{"formula": "wurtzite-derived beryllium silicon nitride(1 0 0) surface", "case": "d_slab = 7.5 Å", "xc": "HSE06 hybrid DFT", "conduction band minimum below the vacuum level [eV]": 2.64}
{"formula": "SrCu2Se2(11-20) surface", "sg": "P-3m1, no. 164", "case": "d_slab = 6.2 Å", "xc": "DFT (PBEsol)", "conduction band minimum below the vacuum level [eV]": 2.67}
{"formula": "Y2AsSb(11-20) surface", "sg": "P63/mmc, no. 194", "case": "d_slab = 6.2 Å", "xc": "r2SCAN meta-GGA", "conduction band minimum below the vacuum level [eV]": 3.84}
{"formula": "YCuOSe", "sg": "P4/nmm", "case": "(100) surface, 9.6 Å film", "xc": "mBEEF", "conduction band minimum below the vacuum level [eV]": 2.69}
{"formula": "Ba2GaSe(0 0 1) surface", "sg": "Cmcm, no. 63", "case": "d_slab = 4.5 Å", "xc": "r2SCAN meta-GGA", "conduction band minimum below the vacuum level [eV]": 1.74}
{"formula": "SnGe2(1 1 0) surface", "sg": "Imma, no. 74", "case": "film thickness: 6.0 Å, termination: H", "xc": "r2SCAN meta-GGA", "conduction band minimum below the vacuum level [eV]": 2.99}
{"formula": "CaHI", "sg": "P4/nmm", "case": "sheet, 3 layers", "xc": "rev-vdW-DF2", "conduction band minimum below the vacuum level [eV]": 3.09}
{"formula": "MgCd2Te3", "sg": "Cmc21", "case": "(110) surface, 13.5 Å film", "xc": "sX-LDA", "conduction band minimum below the vacuum level [eV]": 3.92}
{"formula": "LaFI2", "sg": "P63/mmc, no. 194", "case": "2D sheet, 2-layer stack", "xc": "TPSS", "conduction band minimum below the vacuum level [eV]": 3.75}
{"formula": "InGa2AlO6", "sg": "C2/c", "case": "(001) surface, 7.8 Å film", "xc": "HSE06 hybrid DFT", "conduction band minimum below the vacuum level [eV]": 4.34}
{"formula": "SiSn", "sg": "Pnnm", "case": "(100) surface, 12.0 Å film, hydrogen-capped", "xc": "mBEEF", "conduction band minimum below the vacuum level [eV]": 3.62}
{"formula": "Sn2Ge2S3Se5", "sg": "Pm", "case": "sheet, 3 layers", "xc": "r2SCAN+D3(BJ)", "remark": "doubtful", "conduction band minimum below the vacuum level [eV]": 5.81}
{"formula": "In4AlGa3S6Se2", "case": "2D sheet", "xc": "DFT-LDA", "conduction band minimum below the vacuum level [eV]": 4.58}
{"formula": "RbGeSbBr6", "sg": "P312", "case": "(11-20) surface, 7.2 Å film", "xc": "r2SCAN meta-GGA", "conduction band minimum below the vacuum level [eV]": 3.48}
{"formula": "Ca2CdO3", "case": "(001)-cut slab, parent-cubic {110} orientation, with a thickness of about 10 Å", "xc": "HSEsol", "conduction band minimum below the vacuum level [eV]": 1.56}
{"formula": "Cd2SeTe", "sg": "P4/nmm", "case": "(100) surface, 4.2 Å film", "xc": "vdW-DF3-opt2", "conduction band minimum below the vacuum level [eV]": 4.43}
{"formula": "Ag2HgSiS3Se(0 1 0) surface", "sg": "Cm, no. 8", "case": "d_slab = 7.9 Å", "xc": "WC", "conduction band minimum below the vacuum level [eV]": 4.30}
{"formula": "MgCu2SiSe3Te(0 1 0) surface", "sg": "Cm, no. 8", "case": "d_slab = 16.3 Å", "xc": "r2SCAN+SOC", "conduction band minimum below the vacuum level [eV]": 3.85}
{"formula": "TlSe-type InGaTe2(1 0 0) surface", "case": "d_slab = 4.1 Å", "xc": "HSE06 hybrid DFT", "conduction band minimum below the vacuum level [eV]": 4.44}
{"formula": "wolframite-type iron tungstate(0 0 1) surface", "case": "d_slab = 4.9 Å", "xc": "r2SCAN meta-GGA", "conduction band minimum below the vacuum level [eV]": 4.61}
{"formula": "PbHfO3", "sg": "C2/m", "case": "(110) surface, 14.9 Å film", "xc": "rev-vdW-DF2", "conduction band minimum below the vacuum level [eV]": 2.52}
{"formula": "Ga6Se5S", "case": "neutral selenium-site vacancy (site 4 of 5) in a sheet, 36 atoms/cell", "xc": "GAM", "remark": "doubtful", "conduction band minimum below the vacuum level [eV]": 4.39}
{"formula": "WMoSSe3", "sg": "P21/m, no. 11", "case": "2D sheet, 1 layer thick", "xc": "rVV10", "remark": "doubtful", "conduction band minimum below the vacuum level [eV]": 4.13}
{"formula": "AgZnPS4(1 0 0) surface", "sg": "I-4, no. 82", "case": "d_slab = 5.7 Å", "xc": "GAM", "conduction band minimum below the vacuum level [eV]": 3.43}
{"formula": "Pb2PdCl6(0 0 1) surface", "sg": "P21/c, no. 14", "case": "d_slab = 16.1 Å", "xc": "HISS+SOC", "conduction band minimum below the vacuum level [eV]": 4.17}
{"formula": "SrScSb", "sg": "P4/nmm", "case": "(100) surface, 4.5 Å film", "xc": "r2SCAN meta-GGA", "conduction band minimum below the vacuum level [eV]": 2.79}
{"formula": "Ba2SiO4 (barium orthosilicate)", "sg": "P21/m, no. 11", "case": "(0 1 0) facet, d_slab = 5.7 Å", "xc": "HLE16", "conduction band minimum below the vacuum level [eV]": 1.38}
{"formula": "Sb2SSeTe", "case": "neutral selenium-site vacancy in a sheet, 20 atoms/cell", "xc": "DFT-LDA", "conduction band minimum below the vacuum level [eV]": 4.55}
{"formula": "GaBAs2(11-20) surface", "sg": "P3m1, no. 156", "case": "d_slab = 3.7 Å", "xc": "PBEsol+D3(BJ)", "conduction band minimum below the vacuum level [eV]": 4.05}
{"formula": "Cs2PtHgBr6(1 0 0) surface", "sg": "I4/mmm, no. 139", "case": "d_slab = 11.7 Å", "xc": "HSE06 hybrid DFT", "conduction band minimum below the vacuum level [eV]": 4.31}
{"formula": "Hf2SnSe6", "sg": "C2/m", "case": "sheet, 1 layer", "xc": "mBEEF", "conduction band minimum below the vacuum level [eV]": 5.49}
{"formula": "CsAlSe2(0 0 1) surface", "sg": "C2/c, no. 15", "case": "d_slab = 22.2 Å", "xc": "DFT-LDA", "conduction band minimum below the vacuum level [eV]": 2.94}